{"formula": "Si", "case": "Zn_Si–C_i complex, total magnetic moment 0 μB for q = 0 and 1 μB for q = -1, metastable configuration at q = 0", "xc": "hybrid DFT (HSE06)", "remark": "the same atoms are lower as another defect", "ΔQ (0/-1) [amu^½ Å]": 0.96, "largest atomic displacement between the 0 and -1 charge states [Å]": 0.12}
{"formula": "4H-SiC", "sg": "P63mc", "case": "C on Si's site next to Cl on C's site, on the hexagonal site of C and the quasi-cubic site of Si, net spin 1 μB at charge +2 and 0 μB at charge +1, in a metastable form at charge +2", "xc": "DFT (r2SCAN)", "ΔQ (+2/+1) [amu^½ Å]": 1.10, "largest atomic displacement between the +2 and +1 charge states [Å]": 0.21}
{"formula": "monoclinic HfO2", "sg": "P21/c", "case": "interstitial Fe, net spin 4 μB at charge +2 and 3 μB at charge +1", "xc": "DD-r²SCAN", "ΔQ (+2/+1) [amu^½ Å]": 2.10, "largest atomic displacement between the +2 and +1 charge states [Å]": 0.13}
{"formula": "HfZrO4", "sg": "Pc", "case": "Al on Zr's site, net spin 1 μB at charge 0 and 0 μB at charge -1", "xc": "DD-r²SCAN", "remark": "the same atoms are lower as another defect", "ΔQ (0/-1) [amu^½ Å]": 3.30, "largest atomic displacement between the 0 and -1 charge states [Å]": 0.21}
{"formula": "alpha-quartz SiO2", "sg": "P3221", "case": "Ge on Si's site next to interstitial Na, net spin 1 μB at charge 0 and 0 μB at charge -1, in a metastable form at charge -1", "xc": "hybrid DFT (HSE06)", "remark": "one charge is never the lowest (negative U)", "ΔQ (0/-1) [amu^½ Å]": 3.23, "largest atomic displacement between the 0 and -1 charge states [Å]": 0.37}
{"formula": "alpha-Al2O3", "case": "N_O–Va_O complex, total magnetic moment 1 μB for q = +2 and 0 μB for q = +1, metastable configuration at q = +1", "xc": "DD-r²SCAN", "ΔQ (+2/+1) [amu^½ Å]": 1.71, "largest atomic displacement between the +2 and +1 charge states [Å]": 0.16}
{"formula": "beta-Si3N4", "sg": "P63/m", "case": "O on N's site next to a vacancy of N, on the N site with 3 Si neighbours at a mean 1.73 Å and the N site with 3 Si neighbours at a mean 1.74 Å, net spin 0 μB at charge +2 and 1 μB at charge +1, in a metastable form at charge +2", "xc": "DFT (r2SCAN)", "remark": "one charge is never the lowest (negative U); the pair isn't bound at some charges", "ΔQ (+2/+1) [amu^½ Å]": 3.24, "largest atomic displacement between the +2 and +1 charge states [Å]": 0.45}
{"formula": "GaN", "case": "Li_Ga–Zn_Ga complex, total spin moment of 2 μB in the +1 charge state and 1 μB in the 0 charge state", "xc": "DD-r²SCAN", "ΔQ (+1/0) [amu^½ Å]": 2.11, "largest atomic displacement between the +1 and 0 charge states [Å]": 0.12}
{"formula": "sphalerite (ZnS)", "case": "point defect Ti_Zn, total spin moment of 1 μB in the +1 charge state and 2 μB in the 0 charge state", "xc": "DFT (r2SCAN)", "ΔQ (+1/0) [amu^½ Å]": 1.57, "largest atomic displacement between the +1 and 0 charge states [Å]": 0.08}
{"formula": "Si2N2O", "sg": "Cmc21, no. 36", "case": "point defect P_Si, total magnetic moment 1 μB for q = -2 and 0 μB for q = -3, metastable configuration at q = -2", "xc": "hybrid DFT (HSE06)", "remark": "it has rearranged away from the named sites; one charge is never the lowest (negative U)", "ΔQ (-2/-3) [amu^½ Å]": 2.55, "largest atomic displacement between the -2 and -3 charge states [Å]": 0.32}
{"formula": "AlN", "case": "point defect Sb_N, total spin moment of 0 μB in the 0 charge state and 1 μB in the -1 charge state", "xc": "hybrid DFT (HSE06)", "ΔQ (0/-1) [amu^½ Å]": 2.33, "largest atomic displacement between the 0 and -1 charge states [Å]": 0.19}
{"formula": "beta-Ga2O3", "sg": "C2/m, no. 12", "case": "N_O–Va_Ga complex, Ga site: 4-fold O coordination, mean distance 1.84 Å, O site: 3-fold Ga coordination, mean distance 1.91 Å, net moment 1 μB (q = +3) and 0 μB (q = +2), metastable geometry for q = +2", "xc": "DFT (r2SCAN)", "remark": "one charge is never the lowest (negative U); the same atoms are lower as another defect; it has rearranged away from the named sites", "ΔQ (+3/+2) [amu^½ Å]": 3.95, "largest atomic displacement between the +3 and +2 charge states [Å]": 0.50}